Simulation summary

Sn2Ge3 (space group C2/m) was studied in GFN1-xTB (tight binding), where its maximum zone-centre phonon frequency ω_max of the modelled cell equals 255.8 cm⁻¹. Mg3STe2 (space group P-3m1) (+2% biaxial strain in the (10-10) plane, other dimensions held) was studied in PBEsol, where its elastic strain energy equals 7.354 meV/atom and its average of the two in-plane principal stresses (tension taken as positive) equals 2.460 GPa. Within r²SCAN, NNbTa (space group P4/nmm) is found to have a min. optical phonon freq. at Γ (imag. as negative) of 99.55 cm⁻¹. Within PBEsol, Mg4LaGa3 (space group P4/mmm) is found to have an atomic volume of 22.1 Å³ per atom. ZnIn2SnN4 (space group I-4) was studied in HISS, where its electron effective mass equals 0.14 m0. Within HSE12s, N3Sc2Ti (space group Immm) is found to have an atomic volume of 10.4 Å³ per atom. Within SevenNet-0 (machine-learned potential), Al2Mo5Ru (space group P-4m2) is found to have an atomic volume of 15.3 Å³ per atom. AgTi2 (space group I4/mmm) (+2% uniaxial strain along [100]) was studied in HSE06, where its electronic DOS in a window of about ±0.2 eV centered on the Fermi energy equals 0.346 states/eV per atom, its Fermi velocity averaged over the Fermi surface equals 5.479 10⁵ m/s, its elastic strain energy equals 2.390 meV/atom and its longitudinal stress in uniaxial tension (+) or compression (−) equals 2.352 GPa. Br2GeI (space group C2/m) was studied in optB88-vdW, where its min. optical phonon freq. at Γ (imag. as negative) equals 17.36 cm⁻¹. Sn2SrTe3 (space group P-3m1) was studied in MS0, where its calculated band gap equals 0.74 eV. MoRhTaTi (space group F-43m) was studied in MVS (remark: doubtful), where its electronic DOS in a window of about ±0.2 eV centered on the Fermi energy equals 0.441 states/eV per atom. tetraarsenic triselenide (As4Se3) (space group R-3m) was studied in r²SCAN+D3(BJ), where its lattice parameter a equals 3.748 Å, its unit-cell edge length c equals 39.37 Å, its crystal density equals 5.581 g cm⁻³, its average nearest-neighbor distance ⟨dNN⟩ equals 2.611 Å, its shortest Se–neighbor distance in the first coordination shell equals 2.610 Å and its maximum first-shell bond length around selenium equals 2.779 Å. C15b Laves phase Cu4MgSn (+2% biaxial strain in the (001) plane) was studied in LDA, where its calculated band gap equals 0.00 eV. Within HSE06, HfV3N4 (space group Pmm2) is found to have a calculated band gap of 0.00 eV. MoMnFeAl (space group P4mm) was studied in r²SCAN, where its lattice parameter a equals 2.933 Å, its unit-cell edge length c equals 5.777 Å, its crystal density equals 7.808 g cm⁻³, its average nearest-neighbor distance ⟨dNN⟩ equals 2.503 Å, its shortest Al–neighbor distance in the first coordination shell equals 2.525 Å and its maximum first-shell bond length around aluminum equals 2.933 Å. Within PBEsol, Ba2Ca3Ge (space group R-3m) is found to have a ΔEf of -0.13 eV/atom.